Simulation summary

crystal, symmetry, system, theory, remark, result
W interstitial within a freestanding 2H-WSe2 monolayer, -, -, r²SCAN+rVV10 + SOC, the same atoms are lower as another defect; such values missed their lab check, trap level E_t − E_v (+/0) 0.13 eV; trap depth E_c − E_t (+/0) 1.28 eV; absolute (+1/0) transition level (vacuum level = 0) -4.96 eV; trap level E_t − E_v (0/-) 1.41 eV; trap depth E_c − E_t (0/-) 0.00 eV; absolute (0/-1) transition level (vacuum level = 0) -3.67 eV
adatom of Se on the S face of free-standing Janus 2H-MoSSe monolayer, -, -, rev-vdW-DF2, such values missed their lab check, trap level E_t − E_v (+/0) -0.24 eV; trap depth E_c − E_t (+/0) 1.85 eV; absolute (+1/0) transition level (vacuum level = 0) -6.10 eV
α-SnO, P4/nmm, titanium interstitial defect, DD-RSH-CAM, an unsure finite-size correction; a lower state may be missing; less sure for a partly filled d or f shell; the host's gap may be too wide; this method missed its lab check, trap level E_t − E_v (2+/+) 0.33 eV; trap depth E_c − E_t (2+/+) 0.17 eV
O interstitial in 2:1:2 (In:Ga:Zn) amorphous In-Ga-Zn oxide, -, "at a site where it rests at charge 0 as a peroxide ion, with O bonded to Zn at 2.10 Å, In at 2.20 Å, In at 2.21 Å, and O bonded to In at 2.28 Å, In at 2.41 Å, In at 2.51 Å", HSE06, "a learned potential made the glass; not checked against measurements, and a related check on crystals missed; one site in one model", trap level E_t − E_v (0/2-) 1.51 eV